Relaxed structures from a DFT study of Pd on Si's site at the perfect 60° dislocation in Si (Fd-3m)

They can include metastable forms and reference structures, such as a clean host or a free molecule. Learned potentials proposed many of the starting structures, and made any amorphous part.

The defect in the dipole's cell (PdSi575), relaxed in r2SCAN:
576
Lattice="18.2425 -18.9558 -1.0481 21.6862 18.9558 0.6063 0 0 15.3992" pbc="T T T"
Si 23.895 -0.38 -0.219
Si 26.062 0.499 -0.242
Si 17.626 -2.76 -0.066
Si 19.822 -16.2 0.014
Si 22.108 -15.399 0.025
Si 20.056 -6.713 0.047
Si 22.269 -5.909 0.043
Si 15.477 -3.598 0.005
Si 22.118 -3.542 -0.045
Si 24.332 -2.718 -0.027
Si 15.482 -15.43 0.074
Si 15.638 -13.08 0.139
Si 22.276 -13.029 0.072
Si 24.549 -12.262 0.11
Si 17.844 -12.247 0.091
Si 17.893 -9.887 0.107
Si 24.599 -9.864 0.105
Si 20.105 -9.078 0.081
Si 13.5 -6.836 0.146
Si 26.854 -6.624 0.113
Si 15.641 -5.951 0.087
Si 11.298 -3.184 0.143
Si 29.114 -3.248 0.124
Si 13.54 -9.154 0.178
Si 26.854 -9.057 0.161
Si 29.102 -5.72 0.173
Si 11.341 -9.887 0.346
Si 10.891 -0.935 0.33
Si 31.56 -2.62 0.381
Si 9.128 -6.151 0.481
Si 38.795 -0.424 0.522
Si 32.28 -0.322 0.528
Si 34.543 0.396 0.549
Si 6.914 -6.796 0.602
Si 9.143 -3.864 0.587
Si 34.95 2.735 0.741
Si 4.991 -2.75 0.757
Si 30.794 3.848 0.928
Si 33.024 6.763 0.891
Si 5.434 -0.413 0.972
Si 7.709 0.309 1.039
Si 1.146 0.411 0.979
Si 30.808 6.129 1.018
Si 8.398 2.62 1.133
Si 28.6 9.852 1.136
Si 29.218 0.794 1.344
Si 28.678 3.043 1.3
Si 10.839 3.292 1.339
Si 10.84 5.748 1.293
Si 26.461 6.764 1.294
Si 13.086 9.067 1.311
Si 26.411 9.094 1.285
Si 24.305 13.061 1.347
Si 17.674 5.914 1.426
Si 24.298 5.94 1.383
Si 13.091 6.64 1.355
Si 19.886 6.71 1.422
Si 19.836 9.073 1.397
Si 15.343 9.866 1.373
Si 22.048 9.877 1.371
Si 22.097 12.236 1.396
Si 15.392 12.26 1.377
Si 17.666 13.022 1.416
Si 24.459 15.414 1.421
Si 15.618 2.726 1.488
Si 22.305 2.751 1.525
Si 17.826 3.548 1.504
Si 24.449 3.593 1.465
Si 17.834 15.391 1.471
Si 20.119 16.189 1.481
Si 13.973 -0.458 1.671
Si 20.56 -0.407 1.702
Si 16.111 0.389 1.655
Si 22.745 0.414 1.696
Si 27.235 -0.29 1.76
Si 18.761 -3.563 1.874
Si 25.551 -3.493 1.932
Si 14.375 -2.809 1.924
Si 20.946 -2.754 1.859
Si 16.521 -16.237 1.979
Si 18.758 -15.399 1.952
Si 18.93 -13.038 2.006
Si 21.169 -12.235 1.998
Si 21.222 -9.867 2.005
Si 16.8 -9.094 2.038
Si 23.459 -9.075 2.02
Si 16.742 -6.741 2.011
Si 23.424 -6.694 1.98
Si 18.927 -5.923 1.964
Si 25.658 -5.877 2.015
Si 12.364 -3.91 2.047
Si 27.792 -2.609 1.994
Si 14.585 -12.257 2.075
Si 14.617 -9.922 2.099
Si 27.975 -9.911 2.106
Si 30.231 -6.601 2.127
Si 12.435 -6.192 2.124
Si 10.237 -9.168 2.308
Si 32.525 -5.88 2.254
Si 32.654 -3.497 2.302
Si 10.23 -6.867 2.368
Si 34.998 -2.763 2.363
Si 31.307 0.688 2.402
Si 5.867 -5.971 2.55
Si 8.124 -2.956 2.547
Si 35.526 -0.435 2.471
Si 37.786 0.379 2.475
Si 5.938 -3.643 2.649
Si 33.982 3.622 2.692
Si 10.844 -0.901 2.775
Si 31.783 2.952 2.788
Si 34.068 5.95 2.786
Si 2.189 -0.4 2.905
Si 4.477 0.404 2.94
Si 8.565 -0.673 2.96
Si 4.952 2.743 2.997
Si 29.715 6.829 2.984
Si 29.696 9.13 3.041
Si 7.298 3.467 3.06
Si 7.42 5.861 3.092
Si 27.56 6.015 3.217
Si 9.708 6.606 3.193
Si 11.962 9.916 3.215
Si 25.319 9.912 3.205
Si 12.145 2.625 3.318
Si 27.657 3.684 3.314
Si 14.282 5.88 3.3
Si 16.517 6.694 3.338
Si 23.191 6.731 3.306
Si 16.481 9.074 3.307
Si 23.137 9.083 3.288
Si 18.72 9.861 3.322
Si 18.774 12.229 3.338
Si 25.35 12.243 3.251
Si 21.014 13.03 3.331
Si 18.987 2.75 3.449
Si 25.556 2.795 3.398
Si 14.39 3.496 3.376
Si 21.169 3.559 3.43
Si 21.007 5.918 3.351
Si 21.191 15.39 3.395
Si 23.435 16.218 3.374
Si 12.686 0.305 3.498
Si 17.227 -0.422 3.617
Si 19.393 0.404 3.601
Si 23.924 -0.391 3.66
Si 26.089 0.486 3.663
Si 15.49 -3.601 3.849
Si 22.111 -3.551 3.806
Si 17.636 -2.765 3.789
Si 24.326 -2.737 3.825
Si 19.822 -16.198 3.867
Si 15.477 -15.431 3.917
Si 22.104 -15.394 3.875
Si 22.272 -13.027 3.922
Si 17.845 -12.251 3.941
Si 20.103 -9.083 3.93
Si 20.052 -6.717 3.894
Si 15.643 -5.956 3.941
Si 22.265 -5.919 3.892
Si 11.221 -3.001 3.856
Si 15.636 -13.077 3.981
Si 24.545 -12.263 3.958
Si 17.892 -9.89 3.957
Si 24.594 -9.869 3.954
Si 26.85 -9.069 4.012
Si 26.843 -6.643 3.965
Si 29.095 -5.757 4.029
Si 29.089 -3.308 3.979
Si 13.546 -9.184 4.057
Si 13.515 -6.873 4.051
Si 11.34 -9.906 4.201
Si 31.523 -2.649 4.213
Si 9.137 -6.101 4.321
Si 32.139 -0.33 4.315
Si 6.923 -6.759 4.447
Si 9.136 -3.802 4.412
Si 38.814 -0.433 4.387
Si 34.454 0.403 4.374
Si 5.016 -2.753 4.623
Si 34.939 2.735 4.584
Si 33.019 6.742 4.745
Si 1.139 0.415 4.83
Si 30.81 3.784 4.784
Si 5.532 -0.426 4.864
Si 30.805 6.082 4.868
Si 7.877 0.287 4.977
Si 8.43 2.625 4.994
Si 28.6 9.889 4.986
Si 10.845 5.752 5.147
Si 26.43 6.841 5.104
Si 26.397 9.153 5.113
Si 10.854 3.3 5.197
Si 24.294 5.944 5.224
Si 13.095 6.642 5.205
Si 13.087 9.069 5.161
Si 19.835 9.074 5.247
Si 15.345 9.86 5.226
Si 22.047 9.882 5.219
Si 22.097 12.241 5.247
Si 15.396 12.25 5.232
Si 24.312 13.054 5.203
Si 15.604 2.726 5.333
Si 28.719 2.967 5.283
Si 24.441 3.59 5.305
Si 17.669 5.911 5.276
Si 19.882 6.709 5.271
Si 17.669 13.014 5.27
Si 17.841 15.379 5.327
Si 24.474 15.411 5.282
Si 20.122 16.183 5.334
Si 22.294 2.754 5.365
Si 17.817 3.543 5.351
Si 13.841 -0.504 5.491
Si 20.545 -0.413 5.541
Si 16.007 0.378 5.484
Si 22.707 0.411 5.524
Si 18.76 -3.571 5.728
Si 20.942 -2.759 5.709
Si 27.25 -0.319 5.652
Si 16.513 -16.235 5.828
Si 18.754 -15.404 5.805
Si 23.417 -6.702 5.832
Si 18.93 -5.929 5.816
Si 12.292 -3.741 5.81
Si 25.54 -3.505 5.785
Si 14.378 -2.812 5.761
Si 27.787 -2.637 5.848
Si 18.927 -13.042 5.859
Si 14.596 -12.277 5.93
Si 21.166 -12.24 5.851
Si 21.217 -9.871 5.857
Si 16.802 -9.096 5.89
Si 23.456 -9.082 5.872
Si 16.747 -6.742 5.863
Si 12.388 -6.066 5.94
Si 25.651 -5.887 5.869
Si 14.631 -9.951 5.959
Si 27.974 -9.913 5.958
Si 30.231 -6.611 5.984
Si 10.241 -9.149 6.148
Si 32.522 -5.877 6.101
Si 32.646 -3.49 6.145
Si 10.222 -6.846 6.208
Si 34.992 -2.761 6.206
Si 35.485 -0.428 6.294
Si 37.764 0.382 6.313
Si 31.378 0.653 6.283
Si 5.883 -5.962 6.41
Si 8.187 -2.954 6.422
Si 29.094 0.88 6.39
Si 5.983 -3.632 6.515
Si 34.003 3.623 6.549
Si 34.075 5.949 6.639
Si 2.165 -0.399 6.744
Si 31.815 2.94 6.653
Si 4.436 0.414 6.755
Si 4.949 2.746 6.841
Si 29.708 6.845 6.816
Si 8.769 -0.729 6.917
Si 7.297 3.48 6.902
Si 7.417 5.868 6.938
Si 29.701 9.145 6.877
Si 27.501 6.169 7.036
Si 9.707 6.608 7.044
Si 27.569 3.887 7.081
Si 23.189 6.739 7.147
Si 23.138 9.089 7.135
Si 11.963 9.91 7.069
Si 25.326 9.905 7.071
Si 25.364 12.242 7.11
Si 12.148 2.594 7.178
Si 25.551 2.799 7.227
Si 14.388 3.486 7.231
Si 14.28 5.873 7.153
Si 21.006 5.919 7.199
Si 16.515 6.689 7.191
Si 16.479 9.069 7.16
Si 18.718 9.858 7.175
Si 18.771 12.226 7.193
Si 21.011 13.026 7.185
Si 21.183 15.386 7.249
Si 23.421 16.217 7.22
Si 18.981 2.749 7.295
Si 21.162 3.558 7.274
Si 17.209 -0.421 7.433
Si 12.752 0.278 7.422
Si 19.38 0.401 7.431
Si 23.812 -0.4 7.489
Si 25.95 0.447 7.464
Si 17.624 -2.762 7.633
Si 19.82 -16.204 7.721
Si 22.106 -15.403 7.729
Si 20.048 -6.722 7.748
Si 22.259 -5.923 7.744
Si 15.476 -3.6 7.705
Si 22.102 -3.558 7.657
Si 24.309 -2.735 7.671
Si 15.48 -15.437 7.778
Si 15.635 -13.085 7.842
Si 22.273 -13.034 7.774
Si 17.841 -12.252 7.794
Si 24.547 -12.269 7.812
Si 17.889 -9.893 7.809
Si 24.594 -9.873 7.807
Si 20.1 -9.086 7.782
Si 13.5 -6.836 7.846
Si 26.843 -6.644 7.817
Si 15.641 -5.953 7.787
Si 29.093 -3.301 7.832
Si 11.299 -3.182 7.843
Si 13.54 -9.154 7.878
Si 26.849 -9.07 7.864
Si 29.095 -5.754 7.883
Si 11.34 -9.885 8.045
Si 10.893 -0.934 8.03
Si 31.536 -2.638 8.064
Si 9.129 -6.148 8.184
Si 38.781 -0.425 8.247
Si 32.214 -0.332 8.206
Si 34.492 0.393 8.247
Si 6.914 -6.791 8.305
Si 9.144 -3.861 8.288
Si 34.947 2.727 8.442
Si 4.992 -2.751 8.459
Si 30.792 3.84 8.607
Si 33.024 6.765 8.585
Si 5.437 -0.414 8.673
Si 7.711 0.308 8.74
Si 1.138 0.409 8.692
Si 30.808 6.125 8.703
Si 29.034 0.923 8.841
Si 8.399 2.62 8.834
Si 28.597 9.858 8.841
Si 28.625 3.171 8.987
Si 10.84 3.291 9.039
Si 10.84 5.747 8.993
Si 26.427 6.819 9.008
Si 13.087 9.064 9.013
Si 26.394 9.134 8.994
Si 24.307 13.057 9.05
Si 24.422 3.604 9.125
Si 17.674 5.913 9.127
Si 24.28 5.951 9.07
Si 13.093 6.638 9.056
Si 19.885 6.71 9.122
Si 19.836 9.072 9.098
Si 15.344 9.864 9.078
Si 22.048 9.877 9.071
Si 22.098 12.235 9.097
Si 15.391 12.259 9.085
Si 17.666 13.022 9.122
Si 24.461 15.41 9.122
Si 15.617 2.726 9.188
Si 22.282 2.754 9.211
Si 17.824 3.547 9.204
Si 17.829 15.391 9.182
Si 20.116 16.188 9.188
Si 13.974 -0.459 9.372
Si 20.512 -0.414 9.401
Si 27.164 -0.289 9.404
Si 16.113 0.388 9.356
Si 22.678 0.411 9.388
Si 18.752 -3.57 9.575
Si 25.54 -3.491 9.629
Si 14.375 -2.811 9.625
Si 20.935 -2.758 9.558
Si 16.509 -16.24 9.687
Si 18.75 -15.402 9.656
Si 18.926 -13.041 9.708
Si 21.166 -12.237 9.7
Si 21.219 -9.869 9.707
Si 16.793 -9.102 9.74
Si 23.457 -9.077 9.721
Si 16.736 -6.748 9.713
Si 23.42 -6.696 9.681
Si 18.92 -5.93 9.666
Si 25.653 -5.876 9.716
Si 12.364 -3.912 9.747
Si 27.779 -2.598 9.684
Si 14.571 -12.268 9.775
Si 14.608 -9.932 9.8
Si 27.974 -9.914 9.809
Si 30.23 -6.611 9.835
Si 12.434 -6.195 9.824
Si 10.234 -9.172 10.008
Si 32.517 -5.869 9.957
Si 32.63 -3.479 10.007
Si 31.13 0.698 10.018
Si 10.229 -6.87 10.069
Si 34.976 -2.755 10.066
Si 8.126 -2.955 10.249
Si 35.439 -0.417 10.198
Si 37.732 0.382 10.189
Si 5.867 -5.971 10.254
Si 5.94 -3.643 10.351
Si 33.951 3.604 10.381
Si 10.847 -0.902 10.476
Si 31.748 2.918 10.469
Si 34.05 5.932 10.481
Si 2.194 -0.403 10.608
Si 4.481 0.404 10.642
Si 8.569 -0.673 10.66
Si 4.954 2.742 10.699
Si 29.711 6.815 10.676
Si 29.696 9.12 10.738
Si 7.299 3.467 10.762
Si 7.42 5.86 10.794
Si 27.534 6.059 10.915
Si 9.708 6.604 10.896
Si 11.963 9.91 10.919
Si 25.315 9.918 10.925
Si 12.147 2.624 11.019
Si 27.611 3.738 10.995
Si 14.284 5.879 11.002
Si 16.519 6.692 11.04
Si 23.187 6.73 11.007
Si 16.482 9.072 11.01
Si 23.136 9.082 10.99
Si 18.721 9.859 11.024
Si 18.775 12.227 11.04
Si 25.349 12.247 10.961
Si 21.016 13.027 11.033
Si 18.985 2.748 11.15
Si 25.513 2.833 11.055
Si 14.393 3.495 11.078
Si 21.165 3.56 11.128
Si 21.003 5.918 11.053
Si 21.192 15.387 11.097
Si 23.437 16.214 11.076
Si 12.689 0.305 11.2
Si 17.221 -0.425 11.325
Si 23.863 -0.387 11.329
Si 19.386 0.402 11.313
Si 25.997 0.523 11.265
Si 22.107 -3.548 11.505
Si 17.631 -2.77 11.491
Si 24.318 -2.72 11.517
Si 19.822 -16.198 11.566
Si 15.45 -15.436 11.618
Si 22.104 -15.393 11.575
Si 22.273 -13.026 11.622
Si 17.836 -12.254 11.641
Si 20.101 -9.083 11.63
Si 20.052 -6.717 11.595
Si 15.634 -5.967 11.642
Si 22.264 -5.914 11.592
Si 15.485 -3.609 11.551
Si 11.221 -3.003 11.557
Si 15.624 -13.081 11.682
Si 24.545 -12.261 11.659
Si 17.889 -9.892 11.657
Si 24.595 -9.866 11.655
Si 26.849 -9.065 11.713
Si 26.842 -6.637 11.664
Si 29.089 -5.751 11.728
Si 29.085 -3.3 11.664
Si 13.528 -9.204 11.757
Si 13.505 -6.889 11.751
Si 11.319 -9.94 11.899
Si 31.487 -2.619 11.914
Si 9.137 -6.103 12.021
Si 6.924 -6.766 12.147
Si 9.136 -3.804 12.113
Si 38.804 -0.431 12.078
Si 31.902 -0.256 12.056
Si 34.312 0.423 12.098
Si 5.017 -2.752 12.324
Si 34.9 2.735 12.287
Si 32.984 6.697 12.441
Si 1.134 0.416 12.523
Si 30.739 3.689 12.47
Si 5.538 -0.426 12.563
Si 30.765 6.008 12.556
Si 7.881 0.287 12.677
Si 8.433 2.626 12.695
Si 28.602 9.881 12.686
Si 10.847 5.752 12.848
Si 26.437 6.827 12.832
Si 26.401 9.144 12.829
Si 28.635 2.79 12.852
Si 10.855 3.3 12.898
Si 24.293 5.945 12.927
Si 13.096 6.641 12.907
Si 13.088 9.067 12.863
Si 19.836 9.071 12.95
Si 15.344 9.864 12.926
Si 22.049 9.876 12.924
Si 22.099 12.236 12.949
Si 15.393 12.258 12.931
Si 24.312 13.055 12.91
Si 15.607 2.725 13.036
Si 24.439 3.594 13.003
Si 17.671 5.908 12.978
Si 19.884 6.706 12.976
Si 17.668 13.017 12.967
Si 17.834 15.383 13.023
Si 24.476 15.411 12.985
Si 20.118 16.184 13.03
Si 22.294 2.759 13.065
Si 17.822 3.541 13.056
Si 13.841 -0.506 13.195
Si 27.224 -0.166 13.175
Si 16.007 0.376 13.191
Si 22.724 0.419 13.234
Si 20.557 -0.409 13.252
Si 18.762 -3.569 13.429
Si 20.944 -2.756 13.41
Si 16.507 -16.232 13.521
Si 18.751 -15.399 13.5
Si 21.17 -12.23 13.55
Si 23.437 -6.67 13.531
Si 18.93 -5.928 13.516
Si 12.291 -3.746 13.51
Si 25.572 -3.427 13.476
Si 14.376 -2.815 13.462
Si 27.837 -2.505 13.514
Si 18.929 -13.037 13.556
Si 14.583 -12.282 13.63
Si 21.227 -9.858 13.556
Si 16.798 -9.098 13.589
Si 23.468 -9.06 13.571
Si 16.746 -6.743 13.562
Si 12.385 -6.072 13.639
Si 25.677 -5.836 13.565
Si 14.625 -9.956 13.659
Si 27.976 -9.908 13.657
Si 30.231 -6.6 13.681
Si 10.237 -9.161 13.846
Si 32.52 -5.861 13.796
Si 32.638 -3.468 13.839
Si 10.22 -6.856 13.906
Si 34.987 -2.751 13.9
Si 35.461 -0.415 13.966
Si 37.751 0.386 13.995
Si 5.884 -5.965 14.108
Si 8.187 -2.955 14.122
Si 31.19 0.676 14.15
Si 5.983 -3.634 14.215
Si 33.967 3.612 14.255
Si 34.061 5.937 14.341
Si 2.169 -0.397 14.434
Si 4.439 0.416 14.45
Pd 28.871 0.941 14.358
Si 31.768 2.937 14.374
Si 4.952 2.748 14.539
Si 29.717 6.821 14.512
Si 8.768 -0.73 14.618
Si 7.298 3.482 14.601
Si 7.419 5.87 14.637
Si 29.701 9.125 14.573
Si 27.541 6.068 14.724
Si 9.708 6.612 14.743
Si 27.625 3.753 14.751
Si 23.143 9.083 14.84
Si 11.963 9.917 14.767
Si 25.331 9.898 14.78
Si 25.366 12.237 14.815
Si 12.149 2.593 14.878
Si 25.542 2.819 14.943
Si 14.389 3.485 14.931
Si 14.28 5.872 14.853
Si 21.012 5.916 14.904
Si 16.515 6.689 14.89
Si 23.197 6.73 14.859
Si 16.479 9.069 14.858
Si 18.718 9.858 14.873
Si 18.771 12.225 14.889
Si 21.011 13.025 14.882
Si 21.183 15.385 14.943
Si 23.421 16.22 14.917
Si 18.992 2.749 15
Si 21.176 3.556 14.984
Si 17.219 -0.419 15.138
Si 12.749 0.277 15.123
Si 19.395 0.402 15.142
